First-principles data

compound, case, method, remark, highest filled level relative to the polar Pca21 phase's (aligned at the anions) [eV], lowest empty level relative to the polar Pca21 phase's (aligned at the anions) [eV]
"ZrO2 + 3.12 at.% Zn + 3.12 at.% Mo (cation basis), orthorhombic Pbca, antipolar", "stress-free, one quasi-random Zr30ZnMoO64 cell", HSE06 on r2SCAN+rVV10 geometries, not checked against measurements, -0.03, -0.03